DFT results

compound, symmetry, system, method, remark, result
CuAu-ordered AlGaAs2, P-4m2, "sodium incorporated on the aluminum sublattice, atomically ordered alloy", HSE06, may be too deep, transition level above valence band (0/-1) 0.42 eV; transition level below conduction band (0/-1) 1.42 eV; transition level above valence band (-1/-2) 0.69 eV; transition level below conduction band (-1/-2) 1.16 eV
C, Fd-3m, "chlorine interstitial, in the lowest-lying minimum on its diffusion path", PBEsol, the same calculation in r2SCAN missed its lab check, "relaxation volume (charge -1, Fermi level at the valence band top) 18.1 Å³; relaxation volume (charge -1, Fermi level at the conduction band bottom) 17.3 Å³"
the reaction SiHCl* → SiH* + Cl* on Si-terminated tetragonal MoSi2(112), -, -, RPBE//rev-vdW-DF2, -, activation barrier from the adsorbed reactant 0.28 eV
alpha-quartz SiO2, -, "arsenic incorporated on the silicon sublattice neighboring the hydrogen interstitial, lowest-energy structure taken separately for each charge", HSE06, not checked against measurements, "relaxation volume (charge 0) 24.6 Å³; slope of the formation energy with tensile biaxial strain in the (001) plane (charge 0) -103 meV/%; slope of the formation energy with tensile strain under uniaxial stress along [100] (charge 0, minimum over orientations) -70 meV/%; slope of the formation energy with tensile strain under uniaxial stress along [100] (charge 0, maximum over orientations) -21 meV/%"
B-doped polar orthorhombic Hf0.5Zr0.5O2 (Pca2₁) with B on 12.5% of cation sites and charge-compensating vacancies on 3.12% of O sites, -, "fully relaxed, single Hf14Zr14B4O62 SQS", r²SCAN+rVV10, not checked against measurements, lattice constant a 5.230 Å; lattice constant b 5.097 Å; lattice constant c 5.011 Å
the aqueous cleavage of the Si-N bond of Si(OH)3-N(CH3)2 (a cluster model of SiCN) by acid hydrolysis with H3O⁺, -, "3 further explicit waters, etchant at 1 mol/L, associative path", ωB97M-V/SMD//B3LYP-D4, this method missed its lab check; the change with temperature is unreliable; ωB97M-V's Si-N barriers are far below those from measured etch rates, "Gibbs energy barrier at 80 °C (largest rise from the reactants or any minimum reached first) 30.5 kJ/mol; log10 of the Eyring rate per bond in s⁻¹ (80 °C, 1 mol/L of etchant) 8.4; Gibbs energy barrier at 160 °C (largest rise from the reactants or any minimum reached first) 30.6 kJ/mol; log10 of the Eyring rate per bond in s⁻¹ (160 °C, 1 mol/L of etchant) 9.3"
SiClF2_ads → SiF2_ads + Cl_ads on silicon-terminated NiSi2(111), -, -, r²SCAN+rVV10//rev-vdW-DF2, the same calculation in rev-vdW-DF2 missed its lab check, activation barrier from the adsorbed reactant 0.90 eV
H-covered diamond(111), -, "neutral Sn atom on C's site, simulation box cross-sectional area: 0.88 nm2", r²SCAN+rVV10, "includes a rearrangement of the surface; its k-points omit Γ, so the gap may be too wide", "highest occupied level of the slab (with Sn in the third atomic layer, relative to vacuum) -3.21 eV; lowest unoccupied level of the slab (with Sn in the third atomic layer, relative to vacuum) -0.54 eV; highest occupied level of the slab (with Sn in the fourth atomic layer, relative to vacuum) -3.27 eV; lowest unoccupied level of the slab (with Sn in the fourth atomic layer, relative to vacuum) -0.61 eV"
gaseous Hf(OMe)4(PH3), -, name: tetramethoxo(phosphine)hafnium, B2GP-PLYP-D3(BJ)//ωB97X-D3(BJ), not checked against measurements; the ion is at best metastable, adiabatic electron affinity -0.54 eV; anion vertical detachment energy 0.72 eV
a regular Si-O bond near the interface of HfO2/SiO2 on Si(001), -, "1.7 Å into the amorphous SiO2 from interface 1, the upper (001) face of Si against SiO2, total charge 0, reaction: among the atoms of Si-O + H2O, a step that breaks Hf-O and O-H and forms O-H and Si-O", HSE06, one path at one site in one model; an end point may not be fully relaxed; not checked against measurements, energy of the initial state relative to the neutral site alone and H2O in the gas -1.46 eV; energy of the final state relative to the neutral site alone and H2O in the gas 0.95 eV
unsupported (010) thin film of brookite-phase TiO2 with 7 cation layers, -, "clean slab, indexed to a 9.2 × 5.4 × 5.1 Å bulk cell", one-shot HSE06 on r²SCAN+rVV10 orbitals and geometries, not checked against measurements, surface energy (mean of both faces) 0.91 J/m²
MoCl4* + Si* → MoCl3* + SiCl* on Si-terminated Mo3Si(110), -, -, rev-vdW-DF2, this method puts whole depositions too far uphill, reaction energy (each species adsorbed separately) -0.32 eV
C substituting for Si at the (110) twin boundary in MnP-type NiSi, -, one solute atom per 0.68 nm², r2SCAN, not checked against measurements; the fracture surfaces are metastable, Rice-Wang change in the work of separation per solute atom (negative if embrittling) (solute left where the cleavage finds it) -0.37 eV; change in the work of separation per area (solute left where the cleavage finds it) -0.09 J/m²; free-surface segregation energy from a substitutional site in bulk NiSi (negative if bound) (solute left where the cleavage finds it) -0.90 eV
clean Ru(0001) surface, -, "reaction Ru(EtCp)2 → C14H17Ru* + H* (by C-H scission; Ru(EtCp)2 = bis(ethylcyclopentadienyl)ruthenium) at a full inhibitor layer of pyridine (bound by pyridine → pyridine*; 2.5 per nm²), less one molecule per cell,, 1.57 nm² of surface per supercell", r²SCAN+rVV10, -, reacting C-H distance at the transition state 1.48 Å; reacting H-Ru distance at the transition state 1.66 Å; reacting C-Ru distance at the transition state 2.22 Å
m-HfO2, -, "titanium interstitial, total magnetization (μB): 1 for q = +1, 0 for q = 0", HSE06, the spin is unsure; such values missed their lab check, "relaxation energy (charge +1, from the geometry of charge 0) 0.84 eV; Huang Rhys factor (charge +1, from the geometry of charge 0) 26; effective phonon energy (charge +1, along the +1/0 configuration coordinate) 25 meV; relaxation energy (charge 0, from the geometry of charge +1) 0.73 eV; Huang Rhys factor (charge 0, from the geometry of charge +1) 21; effective phonon energy (charge 0, along the +1/0 configuration coordinate) 25 meV"
amorphous InGaZnO4 of low density (5.24 g/cm³), -, "In atom (with a share of the trapped electrons; neighbours O at 2.10, 2.14, 2.16 and 2.55 Å; nearest metal Ga at 2.70 Å; 3.01 Å from the defect) at interstitial H (charge -1; as a hydroxyl; nearest metals Zn at 2.4 Å, Zn at 2.4 Å, Ga at 2.7 Å, In at 3.0 Å and Zn at 3.4 Å)", r²SCAN ΔSCF, "not checked against measurements; a learned potential made the glass; metals trap two of the electrons, and in HSE06 such forms are almost never as stable as charge +1; includes a lasting rearrangement of the glass; without the cell's charged background, about 0.2 eV higher per unit of positive charge", core-level In 3d binding-energy shift (relative to its element's mean in the defect-free film) -0.83 eV
bare TiN(100), -, "surface Ti atom (bonded to 5 N, and to Cl of the adsorbate; level with the adsorbate-free surface's top heavy atom; one of 4 alike) beside intact adsorbed ZrCl4, coverage 0.86 per nm²", r²SCAN+rVV10, -, shortest bond length Ti-N 2.06 Å; longest bond length Ti-N 2.21 Å; bond length Ti-Cl (to the adsorbate) 2.58 Å
diamond cubic Si, -, "nitrogen interstitial, q = +1, n_def = 1 × 10²⁰ cm⁻³, no scattering by free carriers", HSE06 (partly with r²SCAN force constants) + T-matrix and Boltzmann transport, "the same calculation in r2SCAN missed its lab check on dopants that give free carriers; from a small supercell, whose images affect the defect strongly", mean phonon-defect scattering rate from the force-constant change alone (1 THz) 0.44 ns⁻¹; mean phonon-defect scattering rate from the force-constant change alone (1.5 THz) 3.6 ns⁻¹; mean phonon-defect scattering rate from the force-constant change alone (2 THz) 33 ns⁻¹; mean phonon-defect scattering rate from the force-constant change alone (3 THz) 64 ns⁻¹; mean phonon-defect scattering rate from the force-constant change alone (4 THz) 88 ns⁻¹; mean phonon-defect scattering rate from the force-constant change alone (6 THz) 87 ns⁻¹
amorphous oxide of Ga and Zn in the atomic ratio 1:5, -, "O atom (bonded to 1 Ga and 2 Zn; 3.83 Å from the defect) at an O vacancy holding two H (charge +2; as one H on metal and a hydroxyl; the missing O was bonded to 2 Ga and 1 Zn; nearest metals Ga at 1.4 Å, Zn at 1.9 Å, Ga at 2.3 Å, Zn at 3.6 Å and Zn at 3.6 Å)", LAK on r²SCAN geometries, such values missed their lab check; a learned potential made the glass; includes a lasting rearrangement of the glass, quadrupole coupling C_Q of ¹⁷O 4.77 MHz
"freestanding (110)-oriented film of rocksalt MgO (Fm-3m, 10 cation layers thick)", -, "(2×2) surface cell of 50 Å², 5 HF adsorbed per side", r²SCAN+rVV10, not checked against measurements; some molecules are loosely bound and turn easily; sensitive to the arrangement of H; the k-mesh can miss a band edge, ionisation energy (mean of both faces) 7.72 eV; electron affinity (mean of both faces) 1.98 eV; theoretical band gap (counting any surface states) 5.74 eV
gas-phase reaction MoOCl4 + cyclo[OSiH2OSiH2OSiH2] → MoO(OSiH2OSiH2OSiH2Cl)Cl3, -, second reactant: a molecular model of a siloxane ring of three Si; surface modeled: silica, ωB97X-D3(BJ), -, Mo-Cl distance (reacting bond in the first reactant) 2.27 Å; Mo-Cl Mayer bond order (reacting bond in the first reactant) 1.09; Hirshfeld charge on the Mo in the first reactant 0.82 e; Si-O distance (reacting bond in the second reactant) 1.64 Å; Si-O Mayer bond order (reacting bond in the second reactant) 1.11; Hirshfeld charge on the Si at the reaction site in the second reactant 0.51 e
amorphous In-Zn oxide (In:Zn = 2:1), -, "O atom (bonded to 4 In; 3.12 Å from the defect) at an O vacancy (charge +2; the missing O was bonded to 3 In and 1 Zn; nearest metals Zn at 1.9 Å, In at 2.3 Å, In at 2.6 Å, In at 2.7 Å and In at 3.2 Å)", r2SCAN, "not checked against measurements; a learned potential made the glass; without the cell's charged background, about 0.2 eV higher per unit of positive charge; with the core hole its sign may differ", initial-state O 1s binding-energy shift (relative to its element's mean in the defect-free film) -0.02 eV; initial-state O 1s binding-energy shift (relative to the same atom without the defect) 0.17 eV
a-InGaZnO (In:Ga:Zn = 1:3:6), -, "In atom (bonded to 5 O; 2.55 Å from the defect) at an O vacancy holding two H (charge +2; as one H on metal and a hydroxyl; the missing O was bonded to 1 In, 1 Ga and 1 Zn; nearest metals Ga at 2.1 Å, Zn at 2.5 Å, In at 2.7 Å, Zn at 3.3 Å and Ga at 3.5 Å)", HSE06 on r²SCAN geometries, "such values missed their lab check, which had only other elements; a learned potential made the glass", quadrupole coupling C_Q of ¹¹⁵In 247 MHz
Mo2N, I41/amd, aluminum interstitial migration, PBEsol on r²SCAN geometries, "not checked against measurements; the host's order may not be its lowest; the perfect host can distort, which makes this less sure; a lower, rearranged form of the interstitial may be missing; a lower, disordered structure isn't counted", "migration barrier (in all three dimensions) 0.68 eV; solution energy at the highest saddle (against bulk Al) 5.69 eV; energy of the true interstitial above the lowest form, where it takes a host atom's site 0.00 eV; migration barrier as a true interstitial, never resting on a host atom's site 0.68 eV"